Simulation summary

| crystal | symmetry | case | method | remark | result |
|---|---|---|---|---|---|
| Bi₃GaHf₂ | P4̄m2 | - | MS-B86bl | - | mean density of states in a window of roughly ±0.2 eV centred on E_F 0.453 states/eV per atom |
| SnGaYMg | Pmmm | - | vdW-DF3-opt2 | - | mean density of states in a window of roughly ±0.2 eV centred on E_F 0.415 states/eV per atom; mean Fermi velocity ⟨v_F⟩ 6.760 10⁵ m/s |
| half-Heusler BiPtEr | - | with the lattice vectors of ErPtSb | SOGGA11 | - | mean density of states in a window of roughly ±0.2 eV centred on E_F 2.677 states/eV per atom; mean Fermi velocity ⟨v_F⟩ 0.673 10⁵ m/s; spin polarisation near the Fermi level -91.92 %; maximum local spin moment 2.646 Bohr magnetons |
| Sn₃Si₆C | Imm2 | biaxial ε_∥ = +1%, (001) plane | GGA-PBEsol | - | mean density of states in a window of roughly ±0.2 eV centred on E_F 0.135 states/eV per atom; strain energy E_s 1.800 meV per atom; mean in-plane normal stress in the tension-positive convention 1.298 GPa |
| Ga4AlN4As | I-4m2 | at 5 GPa | r2SCAN-L | - | mean density of states in a window of roughly ±0.2 eV centred on E_F 0.075 states/eV per atom |
| MgAgAl4 | C2/m | +2.4% biaxial strain in the (001) plane, other dimensions held | vdW-DF | - | mean density of states in a window of roughly ±0.2 eV centred on E_F 0.400 states/eV per atom; strain energy E_s 8.503 meV per atom; mean in-plane normal stress in the tension-positive convention 2.618 GPa |
| ZnSnBaSb₂ | Cmc2₁ | at p = 2 GPa | AM05 | - | mean density of states in a window of roughly ±0.2 eV centred on E_F 0.128 states/eV per atom |
| Sn₂Ag | R3̄m | - | GGA-PBEsol | - | mean density of states in a window of roughly ±0.2 eV centred on E_F 0.447 states/eV per atom; mean Fermi velocity ⟨v_F⟩ 10.01 10⁵ m/s |
| Bi3FeO | Pm-3m | - | DFT-LDA | not the ground state | mean density of states in a window of roughly ±0.2 eV centred on E_F 1.491 states/eV per atom; maximum local spin moment 2.701 Bohr magnetons |
| RuV₃N | Pm3̄m | - | GGA-PBEsol | - | mean density of states in a window of roughly ±0.2 eV centred on E_F 0.824 states/eV per atom; free-carrier plasma energy averaged over all directions 4.737 eV; orientation-averaged ρλ product 8.299 10⁻¹⁶ Ω m² |
| ZnAuNiSr | R3m | - | r2SCAN+rVV10 | - | mean density of states in a window of roughly ±0.2 eV centred on E_F 0.422 states/eV per atom; mean Fermi velocity ⟨v_F⟩ 5.742 10⁵ m/s |
| InCu₄Ag | F4̄3m | - | GGA-PBEsol | - | mean density of states in a window of roughly ±0.2 eV centred on E_F 0.378 states/eV per atom; VRH shear modulus G 43.68 GPa; VRH Young's modulus 117.8 GPa; elastic modulus C11 172.6 GPa; elastic modulus C12 108.7 GPa; elastic modulus C44 53.84 GPa |